| crystal | space group | system | functional | remark | result | experimental value |
|---|---|---|---|---|---|---|
| Ba6O3Pb4SSr6 | #42 | - | DFT (PBE) | - | calculated density 5.578 g/cm^3; average nearest-neighbor distance 2.886 Å; a-axis length 10.97 Å; b-axis length 11.15 Å; cell parameter along the c axis 21.98 Å; average nearest-neighbor distance around O (CN = 6) 2.705 Å | - |
| GeSc2Te4 | I-4m2 | (100) surface, 14.6 Å film | PET-MAD-S 1.6 (machine-learned potential) | - | surface energy γ 0.2 J m⁻² | - |
| Ni2O4Si spinel | - | gallium substituting for silicon (Ga_Si), 25% Ga | PBE+U | - | M_tot per cell 15 Bohr magnetons; maximum atom-resolved spin moment 1.716 Bohr magnetons | - |
| AlBiInSb | #25 | - | MACE-MPA-0 (machine-learned potential) | doubtful: it includes the strain energy of another functional's geometry | enthalpy of mixing ΔH_mix from the P4mm end members In2SbBi and Al2SbBi 63.87 meV/atom | - |
| Ge6NbTa2 | #21 | (001) face, 20.3 Å film | vdW-DF-cx | - | N(E) within ~0.2 eV of E_F 0.563 states/eV per atom | - |
| antifluorite ORb2 | - | - | mBJ | - | calculated electronic band gap 4.2 eV | - |
| SrF2 | I4/mmm | Pb substituting for Sr, under -2.25% of biaxial strain in the (001) plane, 1 in 8 | PET-OMat-S+D3(BJ) (machine-learned potential) | - | substitution energy E_sub 4.8 eV | - |
| rock-salt OZn | - | (001) face, 6.4 Å film | DFT (PBEsol) | - | valence band maximum below the vacuum level 5.1 eV | OZn (P63mc): ionisation energy 7.82 eV (photoemission threshold) |